formula & symmetry & system & theory & remark & formation energy with Fermi level in mid gap [eV] \\
\hline
Sn(IO3)4 & P-1 & Sn_{i} center, at the chemical potentials of the host's decomposition phases & r2SCAN+rVV10 with HSE06 band edges & further charges may be stable & 5.18 \\